DFT-r2SCAN run on Y2GeSi (P21/m), (012) surface finished: specific surface energy = 1.09 J m-2
DFT-r2SCAN run on KSi8As3 (P2_1/m) finished: magnetic moment per atom = 0.00 μB/atom
r2SCAN+rVV10 run on bismuth oxide Bi2O5 (C2/c) finished: formation energy from the elements = -0.81 eV per atom
DFT-r2SCAN run on Y2ThO4ClF (P-3m1) finished: bulk modulus = 59 GPa
DFT-HSE06 run on Ca2Pb2MgSnTe6 (C2/m) finished: calculated band gap = 1.06 eV
DFT-r2SCAN run on Pt-Sn compound Pt7Sn3 (C2/m) finished: formation energy from the elements = -0.36 eV per atom
DFT-PBEsol run on titanium tantalum molybdenum phosphide TiTa6MoP8 (Cmm2), (001) surface finished: specific surface energy = 2.33 J m-2
DFT-HSE06 run on SnGe2O6 (P4_2/mnm) finished: magnetic moment per atom = 0.00 μB/atom
r2SCAN+rVV10 run on MgZnO2 (Cmmm) finished: formation energy from the elements = -2.26 eV per atom
DFT-r2SCAN run on PdGaSn (F-43m), (110) surface finished: specific surface energy = 0.83 J m-2
DFT-HSE06 run on Li6Ba8Ca2NF23 (I4/mmm) finished: calculated electronic band gap E_g with SOC included = 3.53 eV
DFT-HSE06 run on Sn4B2O11 (P2) finished: calculated minimum direct band gap = 3.38 eV, calculated electronic band gap E_g with SOC included = 3.28 eV
DFT-r2SCAN run on hafnium vanadium oxide HfV2O7 (C2), He interstitial defect finished: He-induced change in net cell magnetic moment (one atom added) = 0.00 μ_B
r2SCAN+rVV10 run on samarium silver telluride SmAgTe2 (P-42_1m), neutral Te monovacancy (remark: 4f moments left out) finished: change in net magnetic moment per vacancy = 0.00 μ_B
HSEsol run on Cs15CuPd8I16Cl32 (Cm) finished: formation energy from the elements = -1.18 eV per atom
DFT-r2SCAN run on V-Pt-Ag compound VPt4Ag3 (R-3m) finished: formation energy from the elements = -0.17 eV per atom